Calculated properties

Crystal & Space group & System & Method & Result \\
\hline
tetragonal AlB$_{2}$N$_{3}$ & I$\bar{4}$m2, #119 & ε$_{biax}$ = +0.5% in the (100) plane & PET-OMat-S (machine-learned potential) & strain energy 0.802 meV atom⁻¹; average in-plane normal stress (+ tensile, − compressive) 3.571 GPa \\
hexagonal MoP & P$\bar{6}$m2, #187 & -1% uniaxial deformation along [11$\bar{2}$0] & PET-OMAD-S (machine-learned potential) & strain energy 0.895 meV atom⁻¹; tension-positive uniaxial stress -2.130 GPa \\
tetragonal NbSiAs & P4/nmm, #129 & ε$_{biax}$ = -1.2% in the (001) plane & PET-OMat-S (machine-learned potential) & strain energy 4.662 meV atom⁻¹; average in-plane normal stress (+ tensile, − compressive) -3.874 GPa \\
cubic LiZnP & F$\bar{4}$3m, #216 & -1.5% uniaxial deformation along [001] & PET-MAD-S 1.6 (machine-learned potential) & strain energy 1.311 meV atom⁻¹; tension-positive uniaxial stress -1.789 GPa \\
half-Heusler HfNiSn & - & ε$_{biax}$ = +1.2% in the (001) plane & revPBE & strain energy 5.449 meV atom⁻¹; average in-plane normal stress (+ tensile, − compressive) 3.058 GPa \\
Al2NP & R3m & -2.4% biaxial strain in the (0001) plane, other dimensions held & LDA & strain energy 15.04 meV atom⁻¹; average in-plane normal stress (+ tensile, − compressive) -6.933 GPa \\
hexagonal ordered Si$_{0.5}$Ge$_{0.5}$ & P$\bar{6}$m2, #187 & ε$_{biax}$ = +1.2% in the (0001) plane & Tersoff (force field) & strain energy 3.759 meV atom⁻¹; average in-plane normal stress (+ tensile, − compressive) 2.317 GPa \\
cubic Ag & Fm$\bar{3}$m, #225 & (001) in-plane biaxial strain of +1.5%, no out-of-plane cell relaxation & EAM (force field) & strain energy 5.037 meV atom⁻¹; average in-plane normal stress (+ tensile, − compressive) 3.024 GPa \\